Computed values

formula, space group, theory, result
Ge2Sb2Te2Se3, No. 156, vdW-DF3-opt2, theoretical density 6.01 g/cm^3; energy above the lowest-energy combination of other phases 30 meV/atom
AcS2, No. 12, r2SCAN meta-GGA, average volume per atom 28 Å³ per atom
La2NbAg, No. 2, r2SCAN meta-GGA, heat of formation -0.1 eV per atom
ZnTa2N4, No. 62, r2SCAN meta-GGA, average volume per atom 12 Å³ per atom
Li2B2Se5, No. 15, r2SCAN meta-GGA, shear modulus G 32 GPa; elastic modulus 78 GPa
Sr3O(OH)4, No. 164, r²SCAN+rVV10, average volume per atom 14 Å³ per atom
Sc2HfSi, No. 86, r2SCAN meta-GGA, heat of formation -0.5 eV per atom
Li3CuBeS3, No. 8, r2SCAN meta-GGA, average volume per atom 15 Å³ per atom
LaCu3AlTc3O12, No. 148, HSE06 hybrid DFT, maximum local magnetic moment 1.70 μ_B; saturation magnetic polarisation Js 0.34 T
Ni3Fe5AlCr3O15N, No. 8, r2SCAN meta-GGA, theoretical density 5.25 g/cm^3; energy above the lowest-energy combination of other phases 32 meV/atom; E_coh 5.34 eV per atom
manganese molybdate, No. 113, r²SCAN+U, energy of the lowest non-altermagnetic order relative to the lowest altermagnetic order -98.5 meV per magnetic atom
TaOs8C, No. 63, r2SCAN meta-GGA, average volume per atom 14 Å³ per atom